DFT results

GdSb2O4Cl [P4/mmm] by N12 -> volume 16 Å³ per atom
CrMn2I6 [C2/m], +0.5% biaxial strain in the (001) plane by HSE -> largest spin moment on one atom 4.546 μB
monoclinic Cd4SSe2Te [P2/m, No. 10] by r²SCAN -> mean distance from the Cd site to its 6 nearest neighbours 2.870 Å
CdCl2, ultrathin sheet by r2SCAN+D3(BJ) -> electron affinity 3.7 eV
BaPtN [P42/mmc] by SevenNet-l3i5 (machine-learned potential) -> shear modulus (Hill average) 51.11 GPa, Young's modulus (Hill average) 128.9 GPa, elastic constant C11 288.8 GPa, elastic constant C12 25.36 GPa, elastic constant C13 37.54 GPa, elastic constant C33 106.4 GPa
tetragonal CaO2 [I4/mmm, No. 139] by SCAN (remark: doubtful: it includes the strain energy of another functional's geometry) -> energy of formation -2.2 eV per atom [lab value: formation enthalpy -661 kJ/mol (298 K)]
orthorhombic BiCu2ScSe4 [Amm2, No. 38] by ωB97X (remark: doubtful: it includes the strain energy of another functional's geometry) -> energy relative to the I-42m order -5.983 meV/atom
orthorhombic CdHg3STe3 [Amm2, No. 38] by HSE -> theoretical band gap 0.0 eV